DFT results

HSE06 (partly with r²SCAN force constants) + T-matrix and Boltzmann transport gives Fe at an interstitial site in 4H-SiC (P63mc, no. 186) (4H polytype, -2 charge state, defect concentration 1×10²⁰ cm⁻³, free-carrier scattering neglected) (remark: the same calculation in r2SCAN missed its lab check on dopants that give free carriers; the defect's scattering is probably a little low; from a small supercell, whose images affect the defect strongly) a mean phonon-defect scattering rate from the force-constant change alone (2 THz) of 0.094 ns⁻¹, a mean phonon-defect scattering rate from the force-constant change alone (3 THz) of 0.47 ns⁻¹, a mean phonon-defect scattering rate from the force-constant change alone (4 THz) of 1.4 ns⁻¹, a mean phonon-defect scattering rate from the force-constant change alone (6 THz) of 6.8 ns⁻¹, a mean phonon-defect scattering rate from the force-constant change alone (8 THz) of 50 ns⁻¹ and a mean phonon-defect scattering rate from the force-constant change alone (12 THz) of 72 ns⁻¹.